| Formula | Symmetry | Case | Method | Result |
|---|---|---|---|---|
| Ag2 In2 S5 Zn1 | C2 | - | HSE06 | calculated energy gap 1.59 eV |
| Mn2Pd3 | Cmmm | - | r2SCAN | E$_{form}$ -0.48 eV atom⁻¹ |
| Al1 H6 La1 | R$\bar{3}$m | (11$\bar{2}$0) face | r2SCAN | ionization energy 5.71 eV |
| Rb5DyO4 | Pmmn | - | r2SCAN, with faces that a learned potential relaxed and DFT didn't | E$_f$ (5 nm NP, from slabs relaxed by MLIP, not DFT) -1.747 eV atom⁻¹ |